DFT results

compound & space group & functional & volume [Å^3/atom] \\
\hline
Al2W3O12 & Pbcn & rVV10 & 15.8 \\